First-principles data

PBE predicts that tetragonal cesium cerium iodide Cs2CeI6 in No. 128 has a calculated direct band gap of 0.85 eV. r2SCANh gives tetragonal strontium gold tantalum oxide Sr2AuTaO6 in No. 87 a calculated direct band gap of 1.95 eV, a ρ of 7.94 g/cc and an E_compound − E_competing phases of 124 meV/atom. HSE06 gives cubic Rb6AuO2I in No. 225 a calculated direct band gap of 1.86 eV. HSE06 predicts that GeF2 in Pbcn has a calculated direct band gap of 4.89 eV.